DFT results

the gas-phase dissociation InMe(NCO)⁺ → InMe + NCO⁺ by ωB97M-V//ωB97X-D3(BJ) (remark: not checked against measurements) -> ΔE of dissociation at 0 K 7.31 eV